Ru4NiPdAl4 (space group Amm2), -1.5% uniaxial strain along [001] by PBEsol => density of states within about 0.2 eV of the Fermi level 1.076 states/eV per atom, energy relative to the unstrained cell 1.171 meV/atom, uniaxial stress, positive in tension -1.985 GPa